Computed values

| Crystal | Symmetry | Case | Functional | Remark | Result |
|---|---|---|---|---|---|
| Pd6InBi2 | P-62m | (10-10) surface, 19.5 Å film | MACE-MPA-0 (machine-learned potential) | - | surface energy 0.87 J/m² |
| MgCd$_{7}$Te$_{8}$ | Fmm2 | neutral Te vacancy (site 1 of 4), 32-atom host supercell, chemical potentials taken from the elemental phases | r²SCAN | - | formation energy 2.94 eV |
| SrPb$_{2}$TeSe$_{2}$ | Imm2 | - | r²SCAN | - | energy of mixing from SrPb2Te3 and SrPb2Se3 in the Immm structure 16.17 meV/atom |
| Ta$_{2}$WMn | Pmma | - | HSE06 | - | calculated band gap 0.00 eV |
| SrLa$_{4}$Ag$_{5}$ | P4/mmm | - | PBEsol | - | volume 26.9 Å³ per atom |
| HfNb$_{5}$C$_{4}$ | P$\bar{1}$ | neutral C vacancy (next to 2 Hf and 4 Nb), 30-atom host supercell, chemical potentials taken from the elemental phases | r2SCAN-L | doubtful: it includes the strain energy of another functional's geometry | formation energy 1.93 eV |
| ScCuSe2 | - | (110) film, about 11 Å thick (on the ordered crystal's own axes), with S for the outermost Se | HSEsol | - | electron affinity 3.91 eV |
| InAlBP$_{3}$ | Pmn2$_{1}$ | - | r²SCAN | - | hole mass (harmonic mean over directions) 0.277 m_e |
| Hg$_{3}$S$_{2}$Se (010) surface | Cc | slab thickness = 19.0 Å | rMS-RPBEl | - | ionization potential 5.29 eV |
| Na$_{2}$InRhO$_{4}$ | P2/m | Mg replacing Na (site 1 of 2), sublattice concentration 1/8 | PBEsol+DMFT | - | largest lasting moment of a d shell in the paramagnet 0.899 μB; largest instantaneous moment of a d shell 1.187 μB |
| SrCuSi3 | I4mm | In substituting for Si (5-fold site), 1 in 27 | vdW-DF2 | - | density of states within about 0.4 eV of the Fermi level 0.270 states/eV per atom |
| Ge$_{5}$SSe$_{3}$Te (11$\bar{2}$0) surface | R3m | slab thickness = 5.9 Å | HSE06 | - | calculated smallest direct gap 1.380 eV |
| ScTiNi4Ga2 | P-6m2 | neutral Ni vacancy (next to 3 Ga, 4 Ni, 3 Sc and 1 Ti), 32-atom cell, from the pure elements | MACE-MPA-0 (machine-learned potential) | - | formation energy 1.38 eV |
| MgIn$_{2}$Se$_{2}$Te$_{2}$ | C2 | - | PBE0-1/3 | - | volume 32.3 Å³ per atom |
| CaAg2Sn | Pmmn | (100) surface, 12.2 Å film | HSE06 | - | calculated band gap 0.00 eV |
| AgTl$_{2}$CrCl$_{6}$ (010) surface | C2/m | slab thickness = 10.3 Å | r²SCAN | - | largest spin moment on one atom 2.923 μB |
| GaAlAsSb | P$\bar{4}$m2 | C replacing As, sublattice concentration 1/8 | r²SCAN | - | lattice constant a 4.116 Å; lattice constant c 11.75 Å; mean distance from the doped site to its 4 nearest neighbours 2.046 Å; change in volume per atom -3.858 % |
| PbBi2Po4 | R-3m | sheet, 1 layer | HISS | - | mean electron effective mass 0.07 electron masses |
| HfCuGaAl | Pmmm | - | HSE06 | - | density of states within about 0.4 eV of the Fermi level 0.265 states/eV per atom |
| Al6P3AsSb2 | P3m1 | Si substituting for Al (site 4 of 6), 1 in 18 | PBE0 | doubtful: the moment doesn't fit the electron count, so bands are partly filled on this k-mesh | calculated widest gap near the Fermi level 1.104 eV; calculated gap between filled and empty levels 0.000 eV; net spin moment of the cell 0.500 μB; largest spin moment on one atom 0.034 μB |
| Hf$_{3}$S$_{5}$Te | P3m1 | Cl replacing S (site 3 of 5), sublattice concentration 1/20 | r2SCAN+D3(BJ) | - | density of states within about 0.4 eV of the Fermi level 0.258 states/eV per atom |
| Al$_{7}$P$_{4}$As$_{2}$Sb | R3m | neutral P vacancy (site 3 of 4), 56-atom host supercell, chemical potentials taken from the elemental phases | PET-OMat-S (machine-learned potential) | - | formation energy 3.90 eV |
| LiMnPO$_{4}$ (lithium manganese phosphate) | Cmcm | neutral O vacancy (3-fold site), calculated in a cell of 28 atoms | mBEEF | not the ground state | net spin moment of the cell 20 μB; largest spin moment on one atom 4.607 μB |
| chalcopyrite copper gallium sulfide | - | Rh replacing Cu, sublattice concentration 1/8 | PBEsol | doubtful: the moment doesn't fit the electron count, so bands are partly filled on this k-mesh | net spin moment of the cell 1.185 μB; largest spin moment on one atom 0.536 μB |